amorphous SiO2 with 4.1 OH per nm², reaction O-H* + Ni(dmap)2 → O-Ni(dmap)* + Hdmap (Ni(dmap)2 = bis(1-dimethylamino-2-propoxo)nickel), 1.45 nm² cell | rev-vdW-DF2//r2SCAN+rVV10 (remark: r2SCAN+rVV10 missed its lab check on barriers; a spin crossing wasn't calculated; a structure isn't fully relaxed; an unconfirmed saddle; its electronic state is in doubt; one patch of a glass that a learned potential made; the path was followed in a higher electronic state; the slab has a lower form) | ΔE‡ (from the adsorbed state) 0.53 eV | ETS relative to the separated reactants -1.31 eV
a-HfO2 (6.7 OH/nm²), reaction HfCl4 → HfCl3* + Cl* at a full inhibitor layer of isopropanol (bound by iPrOH + OH* → C3H7O* + H2O; 5.0 per nm²), surface cell area 1.19 nm² | ωB97M-V//r2SCAN+rVV10 (remark: not checked against measurements; from a constrained structure, not a true saddle; one patch of a glass that a learned potential made) | ETS relative to the separated reactants 0.41 eV | ΔE‡ (from the adsorbed state) 0.94 eV | shift of the transition-state energy by the inhibitor, inhibited less uninhibited surface, each at its best site 2.96 eV
clean (0001) surface of ruthenium, bis(ethylcyclopentadienyl)ruthenium adsorbed on a full inhibitor layer of FC6H4NH2 (bound by FC6H4NH2 → C6H5NF* + ½ H2; 2.5 per nm²), surface cell area 1.57 nm² | rev-vdW-DF2//r2SCAN+rVV10 (remark: not checked against measurements) | adsorption energy of the intact molecule, negative when bound -0.75 eV
clean TiN(100) surface, reaction [C4H9S]* + SiH3(NSi2H6) → NSi2H6* + [C4H9S]SiH3 at a full inhibitor layer of butanethiol (bound by BuSH → C4H9S* + ½ H2; 5.6 per nm²), less one molecule per cell,, surface cell area 1.78 nm² | r2SCAN+rVV10 (remark: an unconfirmed saddle; other bonds change too; the reference layer relaxed to a lower form) | TS bond length of the reacting Si–S pair 2.40 Å | TS bond length of the reacting N–Ti pair 2.54 Å | TS bond length of the reacting Si–N pair 1.90 Å | TS bond length of the reacting S–Ti pair 3.56 Å
clean (110) surface of tungsten, reaction [C6H6N]* + MoF6 → F* + [C6H6N]MoF5* at a full inhibitor layer of aniline (bound by aniline → C6H6N* + ½ H2; 2.7 per nm²), surface cell area 1.48 nm² | r2SCAN+rVV10 (remark: an unconfirmed saddle) | atoms-in-molecules (AIM) charge of the reacting W atom at the transition state 0.44 e | atoms-in-molecules (AIM) charge of the reacting N atom at the transition state -1.24 e | atoms-in-molecules (AIM) charge of the reacting Mo atom at the transition state 2.61 e | atoms-in-molecules (AIM) charge of the reacting F atom at the transition state -0.75 e
bare Cu(111), reaction Ru(tmm)(CO)3 → Ru(CO)3* + tmm* (Ru(tmm)(CO)3 = tricarbonyl(trimethylenemethane)ruthenium) at a full inhibitor layer of p-toluidine (bound by toluidine → C7H8N* + ½ H2; 4.0 per nm²), less one molecule per cell,, 1.48 nm² cell, gas at 10 Pa | transition-state theory on rev-vdW-DF2//r2SCAN+rVV10 (remark: not checked against measurements; from a constrained structure, not a true saddle; the inhibitors move aside, over an unknown barrier; the top may be a constrained point on the way into the layer; with estimated vibrations) | lg(k/s⁻¹) for the reaction starting from the adsorbed state, 250 °C 4.0